First-principles data

| crystal | space group | theory | shear modulus [GPa] | Young's modulus E [GPa] |
|---|---|---|---|---|
| Ba2Ru3O8 | C2/m | r2SCAN | 31 | 86 |
| Mg(VO)2(PO4)2 | C2/m | r²SCAN+U | 52 | 136 |
| CuGaAs2Se2 | Cm | r2SCAN | 19 | 51 |
| CoPd4Zn3 | I4/mmm | r2SCAN | 56 | 152 |